Simulation summary

## SrAu9Al3 (C2/m)
r2SCAN meta-GGA results
reflectance (450 nm): 62 %
reflectance (550 nm): 68 %
reflectance (633 nm): 72 %
reflectance (650 nm): 73 %

## TeSe (No. 19)
r2SCAN+rVV10 results
nearest neighbours (Te–Se): 2.53 Å

## BaCaRhIn₂ (No. 123)
r2SCAN meta-GGA results
quadrupole coupling size (In): 491 MHz
highest NQR line (In): 77.8 MHz

## Pd2CrO6 (P-1)
r2SCAN+rVV10 results
electron mass (at 7° from a): 2.3 m_e
electron mass (at 6° from [011]): 4.8 m_e
electron mass (at 10° from [1−11]): 22 m_e

## Sr2RhPt3As4 (P-4m2)
r2SCAN meta-GGA results
states at Fermi level with spin-orbit coupling: 0.55 per eV per atom

## CaSc5Bi6 (C2/m)
r2SCAN+rVV10 results
permittivity at 633 nm (ε1): 7.7
permittivity at 633 nm (ε2): 15

## SrCu2TiS4 (I222)
r2SCAN meta-GGA results
field gradient Vzz (S): 3.67 ×10²¹ V/m²
field gradient's asymmetry (S): 0.18
quadrupole coupling size (S): 6.16 MHz
highest NQR line (S): 3.10 MHz

## Pt₂ZrIn (No. 194)
r2SCAN meta-GGA results
quadrupole coupling size (In): 396 MHz
highest NQR line (In): 66.1 MHz